Calculations on monoclinic Sc$_3$CoRh$_2$Pt$_6$ (space group No. 12) (biaxially strained by -1.2% in the (001) plane) with HSE06 yield a magnetic moment of 0.3 μ_B/atom.

Calculations on BaIn4O7 (space group Pmmn) with GGA-PBEsol yield a m$_e$* of 0.24 m_e.